Simulation summary

When a freestanding 0.66-nm-thick (111)-oriented thin film of elemental rhodium (Rh) (Fm-3m) (3 atomic layers, with 8 N atoms/nm² adsorbed in an ordered layer on the top face, 300 K, current along [1-21]) is calculated with PBEsol on rescaled r²SCAN geometries (remark: not checked against measurements; functionals differ widely on its moments), the ballistic-limit G/W (chemical potential shift Δμ = -0.2 eV) is 12.8 G₀/nm, the ballistic-limit G/W (chemical potential shift Δμ = -0.1 eV) is 12.7 G₀/nm, the ballistic-limit G/W (chemical potential shift Δμ = +0.1 eV) is 11.1 G₀/nm and the ballistic-limit G/W (chemical potential shift Δμ = +0.2 eV) is 11.6 G₀/nm.

We ran r2SCAN on a freestanding 1.24-nm-thick (100)-oriented thin film of cobalt disilicide (CoSi2) (Fm-3m) (9 atomic layers, both faces Si-terminated, with 7.1 Cl atoms/nm² adsorbed in an ordered layer on the top face, 300 K, current along [011]) (remark: not checked against measurements) and found that its ballistic-limit G/W (chemical potential shift Δμ = -0.2 eV) is 12.9 G₀/nm, its ballistic-limit G/W (chemical potential shift Δμ = -0.1 eV) is 12.4 G₀/nm, its ballistic-limit G/W (chemical potential shift Δμ = +0.1 eV) is 12.3 G₀/nm and its ballistic-limit G/W (chemical potential shift Δμ = +0.2 eV) is 11.1 G₀/nm.

When a free-standing 2.32 nm thick (110) film of Ir (Fm-3m) (17 atomic layers, 300 K, current along [1-10]) is calculated with PBEsol + non-self-consistent spin-orbit coupling on rescaled r²SCAN geometries (remark: not checked against measurements), the ballistic conductance per unit width G/W is 42.3 G₀/nm, the area-normalized ballistic conductance is 1.42 ×10¹⁵ S/m², the per-area ballistic conductance ratio (G/A)/(G/A)_bulk is 0.732 and the conductivity relative to bulk at the same constant relaxation time is 0.553.

When a freestanding 1.14-nm-thick (110)-oriented thin film of copper (Cu) (Fm-3m) (9 atomic layers, 300 K, current along [1-10]) is calculated with r2SCAN (remark: not checked against measurements), the ballistic conductance per unit width G/W is 17.2 G₀/nm, the area-normalized ballistic conductance is 1.17 ×10¹⁵ S/m², the per-area ballistic conductance ratio (G/A)/(G/A)_bulk is 0.996 and the conductivity relative to bulk at the same constant relaxation time is 0.976.